Crystal, Space group, System, Functional, Remark, Result
hexagonal La₂O₃, -, "Fe_La, spin-polarized, total moment 6 μB at charge state +1 and 5 μB at charge state 0", HISS, -, mass-weighted displacement ΔQ between the charge states (+1/0) 3.58 amu^½ Å; largest displacement of an atom between the charge states (+1/0) 0.23 Å
a-In-Zn-O (cation ratio In:Zn = 1:1), -, "In atom (with a share of the trapped electrons; neighbours O at 2.14, 2.15 and 2.21 Å; nearest metal Zn at 2.75 Å; 3.14 Å from the defect) at interstitial H (charge -1; as a hydroxyl; nearest metals Zn at 2.5 Å, Zn at 2.7 Å, In at 2.8 Å, In at 2.8 Å and In at 3.0 Å)", HSE06 on r2SCAN geometries, "such values missed their lab check, which had only other elements; a learned potential made the glass; it may ionize in a larger cell; metals trap two of the electrons, and in HSE06 such forms are almost never as stable as charge +1", quadrupole coupling C_Q of ¹¹⁵In 324 MHz; field-gradient asymmetry η 0.82
oxidation of the Si-Ge bond in the SiGe cluster model SiF₃-Ge(GeH₃)₃ by aqueous peracetic acid, -, "with 3 extra water molecules treated explicitly, 1 mol L⁻¹ etchant, oxidation via a multistep mechanism", ωB97M-V/SMD//B3LYP-D4, this method missed its lab check, electronic energy of the product complex relative to the separated reactants -508.4 kJ/mol
otherwise H-covered Al₀.₅Ga₀.₅N(0001) surface, -, "reaction NH2* + H* → NH3(g) (recombinative desorption) at two neighbouring top atoms (Ga-NH2 and Ga-H), H on three of every four top atoms, 1.02 nm² cell", r2SCAN+rVV10, "its k-points omit Γ, so the gap may be too wide; one random arrangement of the alloy; the initial surface has a lower form; the surface rearranged as it relaxed", "highest occupied level of the slab (before the step, relative to vacuum) -7.17 eV; lowest unoccupied level of the slab (before the step, relative to vacuum) -3.45 eV"
4H-SiC, P6₃mc, "Mg_Si-Mg_Si pair, Si_k–Si_k site pair, M(q = -2) = 2 μ_B, M(q = -3) = 1 μ_B", r2SCAN + one-dimensional multiphonon theory with HSE06 coupling, "the spin is unsure; the pair isn't bound at some charges; from an extrapolated curve; other routes probably dominate; such values missed their lab check badly, and real capture can be far faster", direct multiphonon capture cross-section at 300 K (hole capture at charge -3) 2.4e-19 cm²
"amorphous mixed oxide of indium, gallium and zinc in the atomic proportions 1:4:1", -, "Ga atom (bonded to 5 O at 1.85 to 2.11 Å), pristine structure from quench run 5", r2SCAN with semicore states, such values missed their lab check; a learned potential made the glass, quadrupole coupling C_Q of ⁷¹Ga 14.7 MHz
GaInZnO₄, R3m, "Sr_Ga, ordered structure, charge state -1, phonon-carrier scattering neglected, defect concentration 1×10²⁰ cm⁻³, directionally averaged", HSE06 (partly with r2SCAN force constants) + T-matrix and Boltzmann transport, "the same calculation in r2SCAN missed its lab check on dopants that give free carriers; the real, disordered material conducts heat much less well", lattice thermal conductivity at 300 K (with only the defect's mass change) 24.5 W/(m K)
bilayer of ZrSSe (S-Zr-Se from the bottom) midway between AbC AcB and AbC BaC stacking, -, "stacking order: bottom → top, anions: uppercase", rev-vdW-DF2, not checked against measurements; sensitive to the choice of valence shells, energy relative to AbC AcB stacking 10.45 meV per unit cell; interlayer spacing between the facing atomic planes 3.119 Å
"gaseous 1,2,4,5-C6H2F4", -, "name: 1,2,4,5-tetrafluorobenzene", binary-encounter-Bethe (BEB) theory on G0W0 levels//ωB97X-D3(BJ), not checked against measurements, "electron-impact ionization rate coefficient (Maxwellian electrons, kT = 2 eV) 2.3e-16 m³/s; electron-impact ionization rate coefficient (Maxwellian electrons, kT = 3 eV) 1.9e-15 m³/s; electron-impact ionization rate coefficient (Maxwellian electrons, kT = 5 eV) 1.3e-14 m³/s; electron-impact ionization rate coefficient (Maxwellian electrons, kT = 10 eV) 8.1e-14 m³/s"
amorphous SiO2 with 1.4 free OH per nm², -, "ligand transfer O* + GeF4 → O-GeF3* + F*, which hands F to a top Si atom (originally bonded to 4 O), 1.45 nm² cell", RPBE//r2SCAN+rVV10, "not checked against measurements; a higher saddle may lie on the way; one patch of a glass that a learned potential made; the saddle covers only a later part of the step; the site is in a strained three-membered ring; the surface is metastable, as it has a lower form", activation barrier (from the adsorbed state) 0.58 eV; transition-state energy (relative to the separated reactants) 1.06 eV; overall barrier (largest rise from any state to a later one) 1.06 eV
H interstitial near the HfO₂–Ge(001) interface, -, "0.2 Å into the Ge from interface 1, the upper (001) face of Ge against HfO2, bonded to 1 O at charge +1, bonded to 1 O at charge -1, Fermi level at the VBM of Ge, against H2 molecules", HISS, one site in one model; includes a wider rearrangement of the stack; not checked against measurements, formation energy (charge +1) -2.31 eV
perovskite CaTiO3 with 2 In for Ti and 1 O vacancy in 8 formula units, -, "lowest arrangement found, stress-free, space group P1, pseudocubic axes a ≤ b ≤ c", LDA, the same calculation in PBEsol on the r2SCAN+rVV10 structure missed its lab check, optical permittivity along a 5.50; optical permittivity along b 5.30; optical permittivity along c 5.39
bixbyite-type In₂O₃(111) with 5.1 HBr per nm² adsorbed on the clean surface, -, "removal of one surface atom as H2O(g), 1.78 nm² supercell", r2SCAN+rVV10, "not checked against measurements; a rebuilt layer, which a real surface needn't reach; an upper bound", "removal energy (at the easiest site found, with any ligands taken from the surface) 1.47 eV"
BP, F4̄3m, "yttrium on a boron site at a coherent twin boundary (CTB) on (111), rotational twin, charge state 0", PBEsol on rescaled r2SCAN geometries (VASP), not checked against measurements; a lower structure may be missing, "segregation energy (on the site nearest the fault plane, negative if bound) 0.110 eV; segregation energy (on the lowest site near the fault, negative if bound) -0.299 eV"
reaction Al(CH3CH(CH2)CH3)3* → Al(CH3CH(CH2)CH3)2* + CH3CH(CH2)CH3* on Al-terminated θ-CuAl2(001) precovered with 7.1 Cl per nm², -, supercell area of 1.83 nm², rev-vdW-DF2, "this method missed its lab check on clean surfaces' barriers; the surface itself rearranges; it may split as it lands; the layer rearranges into a higher form than its reference, and a lower one may exist", activation barrier from the adsorbed reactant 0.97 eV
"aqueous-phase scission of the Si-N linkage of the cluster Si(NH₂)(OH)₂-N(SiH₃)₂ (model for Si3N4) by HO₂⁻, keeping the anion's O-O bond unbroken", -, "3 extra explicit H2O, [etchant] = 1 M, associative pathway", ωB97M-V/C-PCM//B3LYP-D4, this method missed its lab check, "Gibbs energy of the third intermediate relative to the separated reactants (adduct, 25 °C) -3.0 kJ/mol; Gibbs energy of the fourth intermediate relative to the separated reactants (adduct, 25 °C) 49.9 kJ/mol; Gibbs energy of the fifth transition state relative to the separated reactants (Si-N breaks, 25 °C) 52.1 kJ/mol; Gibbs energy of the product complex relative to the separated reactants (25 °C) -27.2 kJ/mol"